Simulation summary

trigonal Zr3MoAl2N2(11-20) surface in P3m1, 4.8 Å thick film
functional: r2SCAN
surface energy: 1.82 J m⁻²

triclinic In7GaGeP7 in P1, distant pair
functional: PBEsol
remark: doubtful
M_tot per cell: 0.107 Bohr magnetons
maximum local spin moment: 0.021 Bohr magnetons

rhombohedral Ge2Bi2S2Te3 in R3m, S_Te^{0} (next to 6 Bi), 36-atom supercell, referenced to the pure elements
functional: HSE06
remark: doubtful: it includes the strain energy of another functional's geometry
defect formation energy: -0.19 eV

tetragonal Ba2CrO3F(100) surface in P4/nmm, 7.9 Å thick film
functional: PBEsol
electron affinity (EA): 1.51 eV

trigonal TaNbW2Co8 in P3m1, V_Co^{0} (site 2 of 4), 36-atom supercell, referenced to the pure elements
functional: SevenNet-0 (machine-learned potential)
defect formation energy: 1.38 eV

tetragonal Pd12Au3Sb in P4/mmm, H_i^{0}, 32-atom supercell, referenced to the pure elements
functional: PET-OMat-S (machine-learned potential)
defect formation energy: -0.28 eV

monoclinic Lu2TiO5 in P2_1/m, V_O^{0} (next to 3 Lu and 1 Ti), 32-atom simulation cell
functional: HSE06
calculated largest eigenvalue gap in the neighborhood of the Fermi level: 3.217 eV
calculated HOMO-LUMO gap: 1.545 eV

trigonal CsRbTeF6 in P3, F_i^{0}, 27-atom simulation cell
functional: LDA
M_tot per cell: 1 Bohr magnetons
maximum local spin moment: 0.231 Bohr magnetons

Ti3MoSi4 in Cmc21, neutral B interstitial, 32-atom cell
functional: vdW-DF-C09
mean density of states in a window of roughly ±0.4 eV centred on EF: 0.565 states/eV per atom

tetragonal Y2Ge2Bi in P4/mbm, Sb_Bi, on 1 of 6 sublattice sites
functional: r2SCAN
mean density of states in a window of roughly ±0.4 eV centred on EF: 0.501 states/eV per atom

monoclinic K2HSBr(010) surface in P2_1/m, 14.4 Å thick film
functional: PBEsol+D3(BJ)
ionization energy: 4.86 eV

monoclinic InAl5As5Sb in Pm, Se_As (site 2 of 5), on 1 of 20 sublattice sites
functional: HSE06
calculated largest eigenvalue gap in the neighborhood of the Fermi level: 1.415 eV
calculated HOMO-LUMO gap: 0.000 eV

CuAgSi4P6 in Cm
functional: SOGGA
vt (polycrystal): 3.609 km s⁻¹
Debye temperature from elastic constants: 456.5 K

In2Al3P5 in C2, (100) surface, 13.3 Å film
functional: PBEsol+D3(BJ)
remark: doubtful: it includes the strain energy of another functional's geometry
surface energy: 1.38 J m⁻²

tetragonal cesium strontium chloride(100) surface, 3.9 Å thick film
functional: HSE06+BSE
binding energy of the lowest zero-momentum exciton: 2.556 eV
first bright exciton energy EX: 2.840 eV

orthorhombic NbW6Mo5 in Immm, V_W^{0} (next to 6 Mo and 2 Nb), 24-atom supercell, referenced to the pure elements
functional: PBEsol
defect formation energy: 3.31 eV